r2SCAN+rVV10 predicts that RbNaAgSbSe4 [I-4] has a density ρ of 4.53 g/cc, a formation energy with respect to competing phases of 21 meV atom⁻¹ and a crystal binding energy relative to isolated atoms of 3.03 eV/atom.
DFT (r2SCAN) predicts that the Ag8PbMg16CdGa6S32 (1 -1 0) surface [P1] has a surface energy per unit area of 0.57 J/m².
r2SCAN+rVV10 gives AgTa3V2O13 [P1] a bulk modulus K of 74 GPa.
DFT (PBEsol) gives Y2GaSn [P2_1/m] a cell volume per atom of 24.9 Å³/atom.
DFT (r2SCAN) gives Nb16N17 [I-4m2] a formation enthalpy of -1.29 eV/atom.
DD-RSH-CAM with spin-orbit coupling predicts that sodium gallate [Pnma] has a calculated VBM–CBM gap of 6.53 eV.
r2SCANh predicts that trimanganese silicide [I4/mmm] has a density ρ of 5.77 g/cc and a formation energy with respect to competing phases of 42 meV atom⁻¹. Measurements on Mn3Si (β) find a density of 6.6 g/cm³ (phase stable above 600°, X-ray).
r2SCAN+rVV10 predicts that the Cd7P2O4S6F4 (0 0 1) surface [P-4] has an ionization energy (IE) calculated with a semilocal XC functional of 7.59 eV and a χ (semilocal DFT) of 5.80 eV.